MgO(110) (rock salt structure)/Tl(0001) interface | r²SCAN+rVV10 | interfacial distance: 2.52 Å
SiO₂(101) (α-cristobalite structure)/Pt(111) interface | r²SCAN+rVV10 | interfacial distance: 2.45 Å
SrO(110) (rock salt structure)/Cu(111) interface | r²SCAN+rVV10 | interfacial distance: 2.36 Å
ZrO₂(001) (baddeleyite structure)/CuAu(101) interface | r²SCAN+rVV10 | interfacial distance: 1.86 Å
Ti-terminated Ti₂SnC(0001) (211 MAX structure)/Sr(111) interface | r²SCAN+rVV10 | interfacial distance: 3.05 Å
YAlO₃(100) (orthorhombic perovskite structure)/Ir(001) interface | r²SCAN+rVV10 | interfacial distance: 1.90 Å
Ga₂O₃(010) (β-gallia structure)/Pd(111) interface | r²SCAN+rVV10 | interfacial distance: 1.90 Å
Ti(0001) on ZrSiO4(100) (zircon structure) | r²SCAN+rVV10 | interfacial distance: 1.59 Å